Calculated properties

| Formula | System | Method | Remark | Result |
|---|---|---|---|---|
| hydroxylated (111) surface of bixbyite-type In₂O₃ with a bridging OH coverage of 3.4 nm⁻² | surface In atom (bonded to 5 O, and to N of the adsorbate; 1.7 Å below the adsorbate-free surface's top heavy atom; one of 3 alike) beside the adsorbed product of the step OH* + N2H4 → NHNH2* + H2O, 0.56 nm⁻² coverage | PBEsol ΔSCF on r2SCAN+rVV10 geometries | the product may have lower forms | In 3d5/2 chemical shift referenced to the substrate's own In 3d5/2 line 0.31 eV |
| amorphous InGaZnO₄ surface with OH at an areal density of 6.9 nm⁻² | surface In atom (bonded to 4 O; 4.3 Å below the adsorbate-free surface's top heavy atom) beside the adsorbed product of the step O-H* + O-AlMe(OiPr)* → (O)2Al(OiPr)* + CH4 (earlier: AlMe2(OiPr) monomer binds at O-H and loses Me as CH4), 0.86 nm⁻² coverage | r2SCAN ΔSCF on r2SCAN+rVV10 geometries | its lab check passed, but had no case like this; one small patch, and a learned potential made the glass; the surface is metastable, as it has a lower form; the product may have lower forms | In 3d5/2 chemical shift referenced to the substrate's own In 3d5/2 line -0.11 eV; In 3d5/2 BE shift from the substrate line (initial-state part only) -0.15 eV; final-state term of ΔE_B(In 3d5/2) relative to the substrate peak 0.04 eV |
| amorphous HfO₂ surface with OH at an areal density of 6.7 nm⁻² | In atom (bonded to 3 Cl, and to 2 O of the surface) of intact adsorbed InCl3, 0.84 nm⁻² coverage | r2SCAN ΔSCF on r2SCAN+rVV10 geometries | not checked against measurements; one small patch, and a learned potential made the glass | In 3d5/2 chemical shift referenced to the indium atom bonded to 3 Cl in the free InCl₃ molecule -3.14 eV; In 3d5/2 binding-energy shift excluding final-state relaxation, relative to In coordinated to 3 Cl in gaseous InCl₃ -1.99 eV; core-hole screening part of the In 3d5/2 CLS relative to In coordinated to 3 Cl in an isolated InCl₃ molecule -1.15 eV |